First-principles data

Q: What does DFT-r2SCAN give for O$_{12}$Y$_{4}$Zr$_{3}$ (P$\bar{1}$)?
A: The net spin moment is 0.00 Bohr magnetons per atom.

Q: What does DFT-r2SCAN give for BaGe2O5 (C2/m)?
A: The net spin moment is 0.00 Bohr magnetons per atom.

Task: estimate the DFT-r2SCAN result for F$_{36}$Ga$_{8}$GdIn$_{3}$ (P$\bar{3}$) (remark: the magnetic order is undecided).
Answer: net spin moment 0.15 Bohr magnetons per atom

Q: What does DFT-r2SCAN give for Ti4Al2C3 (R-3m)?
A: The net spin moment is 0.00 Bohr magnetons per atom.

Task: estimate the DFT-r2SCAN result for N$_{31}$PPm$_{32}$ (Cm) (remark: 4f moments left out).
Answer: net spin moment 0.00 Bohr magnetons per atom

Task: estimate the DFT-HSE06 result for MgNb2O6 (C2/c).
Answer: net spin moment 0.00 Bohr magnetons per atom

Task: estimate the DFT-r2SCAN result for YI (P-6m2).
Answer: net spin moment 0.00 Bohr magnetons per atom

Q: What does DFT-r2SCAN give for AlB$_{4}$Cr$_{4}$ (Immm)?
A: The net spin moment is 0.00 Bohr magnetons per atom.